{"formula": "CO2", "sg": "No. 225", "xc": "SevenNet-l3i5 (machine-learned potential)", "remark": "doubtful: it includes the strain energy of another functional's geometry", "E − E(P42/mnm) [meV atom⁻¹]": 3360}